Computed values

[PET-MAD-S 1.6 (machine-learned potential)] tetragonal SrPd2P4 in I4/mmm: lowest Γ-point phonon frequency excluding acoustic modes (imaginary reported as negative) = 42.71 1/cm
[PET-OMat-S (machine-learned potential)] cubic Mn3Ni in Pm-3m: V/N = 11.3 Å^3/atom
[GGA-PBEsol] ZnHg2Te3 in I-4m2: lowest Γ-point phonon frequency excluding acoustic modes (imaginary reported as negative) = 21.91 1/cm, lattice thermal conductivity (κ_xx + κ_yy + κ_zz)/3 at 300 K = 1.682 W/m-K, in-plane (⊥ c) lattice thermal conductivity at 300 K = 1.933 W/m-K, mean phonon thermal conductivity κ_ph at 300 K, excluding phonon-isotope scattering = 1.694 W/m-K
[GGA-PBEsol] orthorhombic Ga5AlAs6 in C222: formation energy = -0.33 eV per atom
[r²SCAN] orthorhombic K2PtS2 in Immm: ε_s = 8.4
[DFT-LDA] trigonal NiCuSb2 in P-3m1: calculated band gap = 0.00 eV
[HSE] orthorhombic Mn2Fe3 in Fmmm, pressure: 12 GPa (remark: doubtful: the cell isn't fully relaxed): V/N = 11.3 Å^3/atom
[WC] tetragonal ordered InTe0.5Se0.5 in P4mm: density of states within about 0.2 eV of the Fermi energy = 0.413 states/eV per atom, Fermi-surface average of v_F = 8.886 10⁵ m/s
[CHGNet 0.3.0+D3(BJ) (machine-learned potential)] AlSCl in P3m1: V/N = 22.5 Å^3/atom
[GGA-PBEsol] Ba2AuN in R3m: calculated band gap = 0.81 eV
[GW (G₀W₀@HSE06)] trigonal W3S5Se in P3m1: calculated band gap = 1.43 eV
[SevenNet-l3i5 (machine-learned potential)] tetragonal Ca2ZrTiN4 in P4mm: V/N = 15.0 Å^3/atom